Simulation summary

cubic Nb4 O12 Sr3 (space group #229) by r²SCAN → polarization-dependent reflectance difference (633 nm) 0 points, red-green coordinate a* minus yellow-blue coordinate b* 29.5
rhombohedral H6 La1 Pd3 (space group #146) by vdW-DF-cx → net spin moment 0.00 μB per atom
tetragonal Mg1 N5 Ti4 (space group #87), wavelength: 633, thickness: 10 by r²SCAN → color coordinate a* 32, yellowness (b*) 26, CIELAB chroma 41, solar absorptance of a flat surface 41 %, visible light transmittance of a film 10 nm thick 75 %, width of the hyperbolic energy window 0.00 eV
trigonal Ge1 In1 Se3 (space group #162) by r2SCAN+rVV10 → thermal-conductivity-weighted median phonon mean free path at 300 K from r2SCAN BTE calculations 52.9 nm, r2SCAN BTE 4ph share of heat-carrying phonon scattering at T = 300 K 6.3 %
cubic N1 Sc3 Sn1 (space group #221) by the Boltzmann equation for a metal (r2SCAN, scaled by Ziman's formula, with PBEsol's spin-orbit correction) → r2SCAN Ziman electron-phonon resistivity at 77 K, SOC-corrected where applicable 3.55 μΩ cm
stannite Ag2ZnSiS4 by ensemble Monte Carlo (on r2SCAN's valleys corrected by HSE06) → mean electron velocity over the first 50 nm of travel (E = 100 kV/cm) 2.07 10⁷ cm/s, v_drift (electrons, F = 100 kV/cm) 1.50 10⁷ cm/s
awaruite (FeNi3), (111) facet by r²SCAN → WF 5.05 eV
Rh2SnSi (space group Pmmn) by r²SCAN → mean imaginary relative permittivity ε″ due to interband transitions in the 800–2500 nm range 19.0, ⟨σ_abs⟩/V over the 700–1350 nm band for a small sphere in H₂O 6.1 μm² per μm³, ⟨σ_abs⟩/V over the 400–700 nm band for a small sphere in H₂O 16.3 μm² per μm³
orthorhombic O3 Sn2 Sr1 (space group #62) by Boltzmann equation in r2SCAN+rVV10 → fractional contribution of intermode tunnelling to κ_ph at T = 300 K from the phonon Boltzmann equation in r2SCAN 12.90 %, mean relative phonon linewidth at 300 K (BTE, r2SCAN) 7.22 %, average lattice thermal conductivity at 300 K (r2SCAN+rVV10) 1.82 W/(m·K)
ScHf3Si4 (space group Pm) by r²SCAN → mass per unit volume 8.40 g/cc, decomposition energy (negative if stable) 13 meV atom⁻¹, E_coh 6.07 eV atom⁻¹, density of states at the Fermi energy 0.41 per eV per atom
BaLa2Te3 (space group P-3m1) by r²SCAN → average volume per atom 37.0 Å^3/atom
Ag2CdSiO4 (space group I-4) by HSE → calculated E_gap 1.24 eV